Ba(NO2)2·H2O (P65): theory against experiment

Density
- experiment: 3.173 g/cm³ (303 K)
- calculated, r²SCAN: 3.22 g/cm³

C44
- experiment: 11.2 GPa (single crystal)
- calculated, r²SCAN: 12.9 GPa

Formation energy
- experiment: -1065 kJ/mol for Ba(NO2)2(H2O), or -1.104 eV/atom (formation enthalpy, 298.15 K)
- calculated, r²SCAN: -1.123 eV/atom

C12
- experiment: 27.5 GPa (single crystal)
- calculated, r²SCAN: 30 GPa

C11
- experiment: 54.2 GPa (single crystal)
- calculated, r²SCAN: 60.6 GPa